According to scalar-relativistic r2SCAN, the Na–Ag pair (neutral atoms, isolated) (lowest unrestricted SCF solution located) has an expectation value of the total spin-squared operator S² at r = 1.8 Å of 0.00, an expectation value of the total spin-squared operator S² at r = 2 Å of 0.00 and an expectation value of the total spin-squared operator S² at r = 2.2 Å of 0.00. At the CCSD(T)//ωB97X-D3(BJ) level, the gas-phase dissociative electron attachment e⁻ + Zr(NMe2)(OH)2 → Zr(OH)2⁻ + NMe2 (remark: not checked against measurements) shows a 0 K thermochemical threshold energy of 3.44 eV. At the ωB97M-V//ωB97X-D3(BJ) level, the gas-phase dissociation IrCp(CO)(NCMe)⁺ → IrCp(CO)⁺ + MeCN (NCMe: acetonitrile) (remark: not checked against measurements) shows an energy of dissociation at 0 K of 2.51 eV. At the DD-PBE0 on HSE06 geometries level, Mn on Ga's site in wurtzite GaN [P63mc] (charge +2, spin 1, about C3v symmetry, nucleus: Ga with 4 N at 1.92 to 2.05 Å, 3.21 Å from the atom with the most spin, mean of 9 alike) (remark: the isotropic part lacks core polarization) shows a ⁶⁹Ga isotropic hyperfine coupling of 24.1 MHz and a b(⁶⁹Ga) (axial hf term, A∥ = a + 2b) of 1.95 MHz. According to ωB97M-V//ωB97X-D3(BJ), gaseous ZrF2(NMe2) (name: (dimethylamido)difluorozirconium) has a cation relaxation energy (E_relaxed − E_neutral geometry) of -0.17 eV and an E(anion//anion) − E(anion//neutral) of -0.04 eV. According to transition-state theory on ωB97M-V//r2SCAN+rVV10, dicarbonyl(cyclopentadienyl)(ethyl)ruthenium adsorbed on non-crystalline Al2O3 with 7.2 surface OH groups per square nanometer (surface cell area 1.11 nm²) (remark: not checked against measurements; includes a surface proton's move; one patch of a glass that a learned potential made; the slab has a lower form) has an activation energy of non-dissociative desorption at 250 °C (Arrhenius) of 0.88 eV, a log10 of the rate coefficient for molecular desorption in s⁻¹ at 150 °C of 8.0, a log10 of the rate coefficient for molecular desorption in s⁻¹ at 250 °C of 10.0, a log10 of the rate coefficient for molecular desorption in s⁻¹ at 350 °C of 11.4 and a log10 of the rate coefficient for molecular desorption in s⁻¹ at 450 °C of 12.3. At the r2SCAN+rVV10 level, a single Pt adatom on freestanding graphene with a divacancy passivated by 4 H atoms, one per edge atom (adsorbed state, 74-atom supercell of the sheet) shows a work function on the side with the atom of 4.23 eV. According to r2SCAN+rVV10//rev-vdW-DF2, H2 on Ru(10-15) in the presence of preadsorbed EtCp (2.4 ligands/nm²) (supercell area of 1.69 nm²) (remark: the same calculation in rev-vdW-DF2 missed its lab check on clean surfaces; it may split as it lands) has an adsorption energy, with more negative values meaning stronger binding of -0.38 eV. At the LAK ΔSCF on r2SCAN geometries level, an O atom (neighbours In at 2.19 Å (which has 4 O), In at 2.20 Å (5 O), In at 2.22 Å (5 O), In at 2.30 Å (6 O); 2.65 Å from the defect) at an O vacancy holding one H (charge +1; as H on metal; the missing O was bonded to 2 In and 1 Zn; nearest metals Zn at 1.8 Å, In at 2.1 Å, In at 2.1 Å, Ga at 3.3 Å and Zn at 3.5 Å) in a-InGaZnO4 (cooling rate 3 K/ps) (remark: not checked against measurements; a learned potential made the glass; without the cell's charged background, about 0.2 eV higher per unit of positive charge) shows an O 1s BE shift vs. mean O BE of the defect-free film of 0.10 eV. According to r2SCAN+SOC, B11 ZrAg (r2SCAN-optimized geometry) has a resistivity–mean free path product for transport along a, constant-λ approximation of 12.2 ×10⁻¹⁶ Ω m², a resistivity–mean free path product for transport along c, constant-λ approximation of 16.7 ×10⁻¹⁶ Ω m² and a resistivity times electron mean free path (same λ for all states, from the directional mean of the conductivity) of 13.4 ×10⁻¹⁶ Ω m². At the DFT-PBEsol level, polar orthorhombic (Pca21) HfO2 with Ba on 3.12% of the cation sites and compensating vacancies on 1.56% of the O sites (film orientation (001), biaxial strain -1%, one Hf31BaO63 SQS, switching path: uniform, polar ↔ spacer layer swap) (remark: the same calculation in r2SCAN+rVV10 missed its lab check; real films switch at far lower fields) shows an Ec,int from the path's maximum slope, forward direction of 15.3 MV/cm and a backward intrinsic coercive field (maximum-slope estimate from the switching path) of 13.8 MV/cm. According to ωB97X-D3(BJ), gaseous FeCl2(CO) (name: carbonyldichloroiron) has a distance from central Fe to ligand Cl of 2.161 angstrom, a Fe–C separation of 2.170 angstrom, an angle subtended at Fe by C and Cl of 103 ° and a θ(Cl–Fe–Cl) of 154 °.